DFT results

| Compound | Symmetry | Theory | net magnetization [μB per atom] |
|---|---|---|---|
| anorpiment (As2S3) | P-1 | r2SCAN+rVV10 | 0.00 |